First-principles data

We ran r2SCAN on SrCuTeF (P4/nmm) (-2.4% uniaxial strain along [100]) and found that its calculated band-gap energy is 1.81 eV.
We ran HSE06 on YAlO₂S (P4mm, tetragonal) and found that its calculated band-gap energy is 4.68 eV.